DFT results

1. WO2 (tungsten dioxide) (P4_2/mnm), same cell size and shape as SnO2: GGA-PBEsol electronic DOS in a window of about ±0.2 eV centered on the Fermi energy 0.845 states/eV per atom
2. Si4CSn3 (Pm): r²SCAN electronic DOS in a window of about ±0.2 eV centered on the Fermi energy 0.183 states/eV per atom